Simulation summary

At the optB88-vdW//rev-vdW-DF2 level, the step in which adsorbed H2O and adsorbed F react to give adsorbed HF and adsorbed OH on Ru(0001) (remark: not checked against measurements) shows a surface reaction energy ΔE, each adsorbate in its own cell of 0.29 eV.
At the rev-vdW-DF2 level, the loss of one H atom from adsorbed SiHI2 to the Co/Si-terminated CoSi(100) surface, leaving SiI2* and H* (remark: not checked against measurements) shows a surface reaction energy ΔE, each adsorbate in its own cell of -0.05 eV.
At the RPBE//rev-vdW-DF2 level, the Al(C2H5)Cl* → AlCl* + C2H5* step on the Al-terminated (110) facet of γ-TiAl (remark: this method puts whole depositions too far uphill) shows a surface reaction energy ΔE, each adsorbate in its own cell of 0.28 eV.
According to rev-vdW-DF2//r²SCAN+rVV10, the reaction Mo(NtBu)2(NMe2)2 → Mo(NtBu)2(NMe2)* + NMe2* (Mo(NtBu)2(NMe2)2 = bis(tert-butylimido)bis(dimethylamido)molybdenum) at a full inhibitor layer of acetic acid (bound by AcOH → C2H3O* + O* + ½ H2; 3.9 per nm²) on bare Mo(110) surface (1.54 nm² cell) (remark: not checked against measurements) has a reaction energy before product desorption, relative to the separated reactants of 0.85 eV.
At the optB88-vdW//r²SCAN+rVV10 level, the reaction Mo(MeCp)(CO)2(NO) → Mo(MeCp)(CO)(NO)* + CO (Mo(MeCp)(CO)2(NO) = dicarbonyl(methylcyclopentadienyl)(nitrosyl)molybdenum) at a full inhibitor layer of (dimethylamino)trimethylsilane (bound by SiMe3(NMe2) + H* → SiC3H9* + C2H7N; 2.7 per nm²) on amorphous Al2O3 with 7.2 OH per nm² (1.11 nm² cell) (remark: not checked against measurements; one patch of a glass that a learned potential made; the slab has a lower form) shows a reaction energy before product desorption, relative to the separated reactants of 1.43 eV and a ΔE_rxn (separated reactants → separated products) of 1.06 eV.
At the rev-vdW-DF2 level, the loss of one H atom from adsorbed SiHF to the Ni/Si-terminated NiSi(111) surface, leaving SiF* and H* (remark: not checked against measurements) shows a surface reaction energy ΔE, each adsorbate in its own cell of -0.76 eV.
According to optB88-vdW//r²SCAN+rVV10, the reaction GeCl4 → GeCl3* + Cl* (opening one of the surface's Si-O bonds) on dehydrated amorphous SiO2 with 1.4 free OH groups per nm² and strained, exposed Si atoms (1.45 nm² cell) (remark: not checked against measurements; one patch of a glass that a learned potential made; the slab has a lower form) has a reaction energy before product desorption, relative to the separated reactants of -1.05 eV.
According to RPBE//rev-vdW-DF2, CH2OH(ads) → HCHO(ads) + H(ads) on Al-terminated Al3Ta(110) (remark: not checked against measurements) has a surface reaction energy ΔE, each adsorbate in its own cell of 0.29 eV.
At the rev-vdW-DF2//r²SCAN+rVV10 level, the reaction Si-H* + SiH2I2 → Si-SiH2I* + HI on H-terminated Si(100)-(2×1), one H per surface dimer atom (1.18 nm² cell) (remark: not checked against measurements; other bonds change too) shows a reaction energy before product desorption, relative to the separated reactants of 0.14 eV, a ΔE_rxn (separated reactants → separated products) of 0.36 eV and a gaseous product desorption energy of 0.22 eV.
According to r²SCAN+rVV10//rev-vdW-DF2, H2(a) → 2 H(a) over Rh(111) predosed with O to 9.9 atoms/nm² (1.01 nm² cell) (remark: not checked against measurements; the search may have missed a lower arrangement of the layer; the slab's lower magnetic state isn't used) has a surface reaction energy ΔE, each adsorbate in its own cell of -0.24 eV.
At the optB88-vdW//rev-vdW-DF2 level, the reaction SiHBr* → SiH* + Br* on Si-terminated tetragonal MoSi2(112) (remark: not checked against measurements; the surface itself rearranges) shows a surface reaction energy ΔE, each adsorbate in its own cell of -0.26 eV.
According to RPBE//rev-vdW-DF2, SiCl3I(ads) → SiCl3(ads) + I(ads) on Ni-terminated δ-Ni2Si(100) (axes b < a < c) (remark: not checked against measurements) has a surface reaction energy ΔE, each adsorbate in its own cell of -1.48 eV.
According to rev-vdW-DF2, Al(CH3)3* dissociation into Al(CH3)2* and CH3* on the Al/Co-terminated CoAl(110) surface (remark: this method puts whole depositions too far uphill) has a surface reaction energy ΔE, each adsorbate in its own cell of -0.59 eV.
At the rev-vdW-DF2 on r²SCAN+rVV10 geometries level, the reaction Si-O + NH3 → Si-NH2 + H-O of one molecule with one Si-O bond in phosphosilicate glass with one P to eight Si (modelled as Si32P4O74) (at one 1.65 Å bond picked for a low transition state, with the attacked Si bonded to 4 O, and the leaving O to 1 P and 1 Si at an angle of 153° to the bond) (remark: the same calculation in r2SCAN+rVV10 missed its lab check on reaction energies; the glass is a bond-switching model) shows a reaction energy ΔE referenced to the isolated molecule and the bare glass, negative if favorable of 0.28 eV.
According to PBE0-D3(BJ) on r²SCAN+rVV10 geometries, the reaction Si-O + HF → Si-F + H-O of one molecule with one Si-O bond in amorphous fluorinated silicon oxide (SiOF) with 7 at.% fluorine (simulation cell Si36F8O68) (at one 1.63 Å bond picked as typical, with the attacked Si bonded to 4 O, and the leaving O to 2 Si at an angle of 130° to the bond) (remark: the same calculation in r2SCAN+rVV10 missed its lab check on reaction energies; the glass is a bond-switching model) has a reaction energy ΔE referenced to the isolated molecule and the bare glass, negative if favorable of -0.04 eV.
According to RPBE//r²SCAN+rVV10, the etch step *CoCl2 + *Cl → CoCl3(g) (the Co is an adatom, and takes Cl from the terrace) on Co(0001) + 4.8 Cl nm⁻² (terrace) (0.84 nm² cell) (remark: not checked against measurements; the open-shell product is less sure) has an overall reaction energy to the desorbed products of 1.96 eV and an energy change on desorption of the gaseous product of 1.86 eV.
According to PBE0-D3(BJ) on r²SCAN+rVV10 geometries, the reaction Si-H + HBr → Si-Br + H2 of one molecule with one Si-H bond in a-SiCN:H (39 at.% H, Si36N22C28H54) (at one 1.49 Å bond picked for a low product, with the attacked Si bonded to 1 H and 3 N, and the leaving H to 1 Si) (remark: the same calculation in r2SCAN+rVV10 missed its lab check on reaction energies; the glass is a bond-switching model) has a ΔE_r (free gas + empty glass → reacted glass + free gaseous byproduct, < 0 if favorable) of -1.20 eV.
At the HSE06-D3(BJ)//r²SCAN+rVV10 level, the reaction [C2H3O2]* + Ru(tmm)(CO)3 → [C2H3O2]Ru(tmm)(CO)2* + CO (Ru(tmm)(CO)3 = tricarbonyl(trimethylenemethane)ruthenium) at a full inhibitor layer of acetic acid (bound by AcOH + OH* → C2H3O2* + H2O; 5.6 per nm²), less one molecule per cell, on Cu2O(100) with bridging OH at an areal density of 5.6/nm², standing in for copper's native oxide (1.43 nm² cell) (remark: not checked against measurements) shows a reaction energy before product desorption, relative to the separated reactants of 0.90 eV and a ΔE_rxn (separated reactants → separated products) of 1.01 eV.
According to ωB97M-V//r²SCAN+rVV10, the reaction O-H* + Hf(NO3)4 → O-Hf(NO3)3* + HNO3 on amorphous MoO3 with an OH density of 4.1 nm⁻², as a model of native Mo oxide (1.46 nm² cell) (remark: not checked against measurements; one patch of a glass that a learned potential made) has a reaction energy before product desorption, relative to the separated reactants of -0.32 eV.
At the r²SCAN+rVV10 level, the reaction B-O + HCl → B-Cl + H-O of one molecule with one B-O bond in Si28B6P4O75 glass (a borophosphosilicate with Si, B and P in the atomic proportions 14:3:2) (lowest found in a search over such bonds) (remark: this method missed its lab check on reaction energies; the glass is a bond-switching model; the attacked bond doesn't fully break) shows a reaction energy ΔE referenced to the isolated molecule and the bare glass, negative if favorable of -0.51 eV.
At the RPBE//rev-vdW-DF2 level, CH3NCCH2(ads) → CH2CNCH2(ads) + H(ads) on Si-terminated NiSi2(111) (remark: not checked against measurements) shows a surface reaction energy ΔE, each adsorbate in its own cell of 0.67 eV.
According to r²SCAN on r²SCAN+rVV10 geometries, the reaction Se-Se + HF → Se-F + H-Se of one molecule with one Se-Se bond in GeSe2 in the amorphous state (at one 2.31 Å bond picked as typical, with the attacked Se bonded to 1 Se and 1 Ge, and the leaving Se to 1 Se and 1 Ge at an angle of 100° to the bond) (remark: the same calculation in r2SCAN+rVV10 missed its lab check on reaction energies; a learned potential made the glass; the attacked bond doesn't fully break) has a reaction energy ΔE referenced to the isolated molecule and the bare glass, negative if favorable of 1.84 eV.
At the ωB97M-V//r²SCAN+rVV10 level, the ligand transfer F* + HCl → Cl* + HF, which hands Cl to a top Sc atom (originally bonded to 5 F) on (100) ScF3 at the fivefold site (1.62 nm² cell) (remark: not checked against measurements) shows a ΔE_rxn (separated reactants → separated products) of -0.01 eV, an E(adsorbed products) − E(separated reactants) of -0.43 eV and an energy change on desorption of the gaseous product of 0.42 eV.
At the optB88-vdW//r²SCAN+rVV10 level, the reaction O-H* + MoOF4 → O-MoOF3* + HF on amorphous HfO2 surface bearing 6.7 OH groups per nm² (1.19 nm² cell) (remark: not checked against measurements; one patch of a glass that a learned potential made) shows a reaction energy before product desorption, relative to the separated reactants of -1.30 eV, a ΔE_rxn (separated reactants → separated products) of -0.63 eV, an annealed-surface reaction energy, separated reactants to separated products of -1.31 eV and a gaseous product desorption energy of 0.67 eV.
According to RPBE//rev-vdW-DF2, the reaction cyclo[CCH2CH2CHCH(O)CH2CH2CH]* + O* → cyclo[CCCH2CH2CH(O)CHCH2CH2]* + OH* on Ir(211) (remark: not checked against measurements) has a surface reaction energy ΔE, each adsorbate in its own cell of -0.14 eV.
According to r²SCAN+rVV10//rev-vdW-DF2, dissociation of adsorbed BBB into B2* and B* on Al-terminated θ-CuAl2(001) (remark: not checked against measurements) has a surface reaction energy ΔE, each adsorbate in its own cell of 0.29 eV.
At the rev-vdW-DF2 on r²SCAN+rVV10 geometries level, the reaction Y-O + H2O → Y-OH + H-O of one molecule with one Y-O bond in Y2Si2O7 in the amorphous state (at one 2.39 Å bond picked for a low transition state, with the attacked Y bonded to 8 O, and the leaving O to 1 Si and 2 Y at angles of 92° and 112° to the bond) (remark: the same calculation in r2SCAN+rVV10 missed its lab check on reaction energies; a learned potential made the glass; other bonds change too; the search is unsure in glasses with a metal; the molecule falls apart with no barrier) shows a reaction energy ΔE referenced to the isolated molecule and the bare glass, negative if favorable of -1.15 eV.
At the RPBE//rev-vdW-DF2 level, the splitting of surface-bound CH3CH into surface-bound CH2CH and one hydrogen adatom on the (001) face of beta-Mo2N terminated by molybdenum and nitrogen (remark: not checked against measurements) shows a surface reaction energy ΔE, each adsorbate in its own cell of -0.03 eV.
According to optB88-vdW//rev-vdW-DF2, the loss of one H atom from adsorbed COH to the Al/Ni-terminated NiAl(110) surface, leaving CO* and H* (remark: not checked against measurements) has a surface reaction energy ΔE, each adsorbate in its own cell of -1.05 eV.
At the rev-vdW-DF2 level, the formation of SiI3* and an adsorbed fluorine atom from SiFI3* on silicon-terminated C49-type TiSi2(021) (Miller indices for a < c < b) (remark: not checked against measurements; the surface itself rearranges; an adsorbate has partly split) shows a surface reaction energy ΔE, each adsorbate in its own cell of -0.95 eV.
According to r²SCAN on r²SCAN+rVV10 geometries, the reaction Si-O + HBr → Si-Br + H-O of one molecule with one Si-O bond in amorphous organosilicate dielectric (SiCOH) with a CH2 bridge fraction of 0.25 (model composition Si32C16O48H32) (at one 1.62 Å bond picked as typical, with the attacked Si bonded to 4 O, and the leaving O to 2 Si at an angle of 144° to the bond) (remark: the same calculation in r2SCAN+rVV10 missed its lab check on reaction energies; the glass is a bond-switching model; the attacked bond doesn't fully break) has a reaction energy ΔE referenced to the isolated molecule and the bare glass, negative if favorable of 1.17 eV.
According to RPBE//rev-vdW-DF2, the reaction SiH3SiH2* → SiH3* + SiH2* on Ru/Si-terminated CsCl-type RuSi(110) (remark: not checked against measurements; a bond is so stretched that an adsorbate may be little more than its pieces) has a surface reaction energy ΔE, each adsorbate in its own cell of 0.21 eV.